Simulation summary

adsorbed Co monomer on compressively strained Cu(110) (3%, biaxial) / transition-state theory on r²SCAN+rVV10 (remark: not checked against measurements; the prefactor is assumed, and may be tenfold off) / single-path rate of place exchange between adatom and surface atom at 25 °C: 4.4e+08 s⁻¹ / single-path rate of place exchange between adatom and surface atom at 100 °C: 2.9e+09 s⁻¹ / single-path rate of place exchange between adatom and surface atom at 250 °C: 2.4e+10 s⁻¹ / single-path rate of place exchange between adatom and surface atom at 400 °C: 7.9e+10 s⁻¹
a single W adatom on Al(111) with Ti in a quarter of its top layer / transition-state theory on r²SCAN+rVV10 (remark: not checked against measurements; the added element's arrangement is assumed; the prefactor is assumed, and may be tenfold off) / single-path rate of place exchange between adatom and surface atom at 25 °C: 3e-07 s⁻¹ / single-path rate of place exchange between adatom and surface atom at 100 °C: 0.0021 s⁻¹ / single-path rate of place exchange between adatom and surface atom at 250 °C: 52 s⁻¹ / single-path rate of place exchange between adatom and surface atom at 400 °C: 14000 s⁻¹